At the DFT-r2SCAN level, monoclinic Na4Ca2SiP4 (Cc, #9) shows a calculated minimum direct energy gap of 1.32 eV.
According to r2SCAN+U, cubic Cr3B7O13Cl (F-43c, #219) has an E(VB) − E(VB−1) in the spin channel of the valence-band maximum of 0.00 eV.